formula & space group & functional & theoretical band gap [eV] \\
\hline
BeHF & Pmna & HSE06 & 6.99 \\